First-principles data

Ruddlesden-Popper Sr2FeO4 (001) surface, 18.7 Å thick film by PET-OMat-S (machine-learned potential) -> surface energy 0.52 J/m2
Al5P3As2 (11-20) surface in R3m, 7.9 Å thick film by rSCAN (remark: doubtful: it includes the strain energy of another functional's geometry) -> surface energy 0.93 J/m2
Al2GaNP2 (11-20) surface in P3m1, 3.6 Å thick film by PBE+D4 (remark: doubtful: it includes the strain energy of another functional's geometry) -> surface energy 0.68 J/m2
Sc3InAlN5 in Imm2, neutral Sc vacancy defect (site 3 of 3), calculated in a cell of 30 atoms by DFT (PBE) -> average outward displacement of the defect's nearest neighbors 0.135 Å, greatest distance moved by any host atom 0.319 Å
Mg4Zn4Te5Se3 in Pm by DFT (PBE) -> theoretical density 4.357 g/cm^3, average nearest-neighbor distance 2.612 Å, cell length a 7.524 Å, unit-cell parameter b 4.353 Å, c 14.36 Å, conventional unit-cell parameter β 90.02 deg
Si2GeSn in P3m1, (11-20) surface, 4.1 Å film, hydrogen-capped by DFT (PBE) -> calculated bandgap energy 2.71 eV
PtAu in P4/mmm by optB88-vdW -> bulk elastic modulus 191 GPa
Cu3Ag in P4/mmm, -2% biaxial strain in the (001) plane by PBEsol+D3(BJ) -> average DOS within approximately ±0.4 eV of the Fermi level 0.286 states/eV per atom
ScCuSi in P-62m, (10-10) surface, 16.4 Å film by r2SCAN meta-GGA -> calculated bandgap energy 0.00 eV
ScInO3 in C2/m by DFT (PBE) -> formation energy per atom -2.49 eV/atom
BiSi2NbO8 in I-4m2 by DFT (PBE) -> cell length a 6.884 Å, c 6.023 Å, theoretical density 5.654 g/cm^3, average nearest-neighbor distance 1.756 Å, smallest interatomic separation 1.650 Å
calcium dihydride (110) surface in Fm-3m, 11.4 Å thick film by WC -> calculated direct band gap 0.568 eV